Simulation summary

AM05 gives Ca6VO8 (space group I4/mmm, No. 139) (remark: doubtful: the average over energy may be far from the value at the Fermi level itself, and can even change the other way) a density of states within about 0.4 eV of the Fermi level of 0.271 states/eV per atom.
r²SCAN predicts that a MgLa3Zn4(10-10) slab (space group R-3m, No. 166) (5.8 Å slab) has a mean distance to the nearest neighbour of 2.879 Å, a distance between the film's outermost nuclei of 4.431 Å and a shortest distance between two atoms of 2.736 Å.
r²SCAN gives Ge10SnSi3C2 (space group Cm) a mean distance from Si to its nearest neighbour of 2.014 Å and a mean distance from Sn to its nearest neighbour of 2.241 Å.
r2SCAN+rVV10 gives a RuPt2Al4(10-11) slab (space group R-3m, No. 166) (10.8 Å slab) a work function of 4.5 eV.
r2SCAN+SOC gives a PdAuBi4(010) slab (space group P2_1/c, No. 14) (13.6 Å slab) a density of states within about 0.2 eV of the Fermi level of 0.436 states/eV per atom.
r²SCAN predicts that an In2Al2BAs5(11-20) slab (space group R3m, No. 160) (8.0 Å slab) has a mean distance to the nearest neighbour of 2.378 Å, a distance between the film's outermost nuclei of 7.232 Å and a shortest distance between two atoms of 2.029 Å.
PBEsol gives a neutral Li interstitial in Ag3PtF7 (space group Cm) (33-atom cell) a largest shift of a host atom of 0.334 Å.
HSE06 gives a CsKCd2P2(11-20) slab (space group P-3m1, No. 164) (4.4 Å slab) a surface energy of 0.3 J/m2.
r2SCAN+D3(BJ)-ATM gives the point defect V_{Cl}[0] (site 2 of 3) in Hg2AsCl2 (space group C2/m, No. 12) (supercell size: 40 atoms, reference: pure elements) (remark: doubtful: a label or description may not fit the structure that was computed) a defect formation energy of 2.1 eV.
HSE06 gives In4GaAlSb6 (space group Pmm2) (remark: doubtful) a density of states within about 0.4 eV of the Fermi level of 0.399 states/eV per atom.
PBEsol gives the point defect Na_{In} in InTe (space group Fm-3m, No. 225) (substituted fraction x = 1/16) a substitution energy of -1.0 eV.
HSE06 gives a BeAg2SnS4(100) slab (space group I-4, No. 82) (14.1 Å slab) an ionization energy of 6.0 eV.